Simulation summary

At the r2SCAN+rVV10 level, an I atom (bonded to Hf; one of 2 alike) of intact adsorbed HfI4 on unpassivated silicon (100) in the p(2×2) tilted-dimer structure (coverage = 0.85/nm2) shows a bond distance R(I–Hf) of 2.74 angstrom and a height above the topmost non-hydrogen atom of the adsorbate-free surface of 3.6 angstrom. According to CCSD(T)//ωB97X-D3(BJ), the Nb⁺ + Br⁻ ion-pair channel in gas-phase electron–NbBr collisions (remark: not checked against measurements; an atom's spin-orbit lowering may be too small) has a 0 K thermochemical limit for the reaction of 7.39 eV. At the HSE06-D3(BJ)//r2SCAN+rVV10 level, the reaction O-H* + MoOCl4 → O-MoCl4(OH)* on amorphous Ta2O5 with 4.7 OH per nm² (1.27 nm² cell) (remark: not checked against measurements; one patch of a glass that a learned potential made; the slab has a lower form) shows an energy change of reaction from isolated reactants to adsorbed products of -1.10 eV. According to r2SCAN+rVV10, wurtzite GaN with La on 16.7% of the cation sites ((0001) film at 0% biaxial strain, one quasi-random Ga40La8N48 cell) (remark: not checked against measurements) has an electromechanical coupling coefficient k_t² of 2.2 %. According to harmonic transition-state theory on r2SCAN+rVV10//rev-vdW-DF2, SiCl<sub>3</sub>CH<sub>3</sub>* → CH<sub>3</sub>* + SiCl<sub>3</sub>* on Si-terminated Mo<sub>3</sub>Si(110) (remark: the same calculation in rev-vdW-DF2 missed its lab check on barriers; only an estimate, as no saddle converged; further bonds break past the saddle) has a log10 k<sub>fwd</sub> (s⁻¹) at 200 °C of -5.1, a log10 k<sub>fwd</sub> (s⁻¹) at 300 °C of -2.0, a log10 k<sub>fwd</sub> (s⁻¹) at 400 °C of 0.2, a log10 of the reverse rate coefficient in s⁻¹ per surface site at 300 °C, for unit coverages of the reacting species of -7.2 and a log10 of the reactive sticking coefficient at 300 °C of -14.0. At the HSE06-D3(BJ)//r2SCAN+rVV10 level, the reaction Hf(OCH3)3* + F* + CH3OH(g) → Hf(OCH3)4* + HF(g) at a top Hf atom (originally bonded to 6 F) on HfF<sub>4</sub>(100) facet (surface area of 1.52 nm² per cell) (remark: not checked against measurements; a state may be metastable) shows a reaction energy of ligand uptake of 0.53 eV. According to rev-vdW-DF2, CH<sub>3</sub>CH<sub>2</sub>OH(ads) → CH<sub>3</sub>CH<sub>2</sub>O(ads) + H(ads) on the Mo(110) surface (remark: this method missed its lab check) has an E<sub>TS</sub> − E<sub>IS</sub>, with the adsorbed reactant as initial state of 0.24 eV and an E<sub>a</sub>,app (from the gas-phase reactant) of -0.69 eV. According to r2SCAN+rVV10, the reaction Zr* + F* + Si(CH3)3(OCH3)(g) → Zr(OCH3)* + SiF(CH3)3(g) at a top Zr atom (originally bonded to already come out onto the surface, 6.4 Å from its site, and has 6 F) on fluorinated m-ZrO<sub>2</sub>(-111), F areal density 18.0 × 10¹⁴ cm⁻² (surface: rebuilt, cell area: 1.33 nm²) (remark: not checked against measurements; includes a rearrangement of the surface; the surface has many rebuilt forms, and lower ones may exist; the surface is metastable, as it has a lower form) has a reaction energy of ligand uptake of -0.53 eV.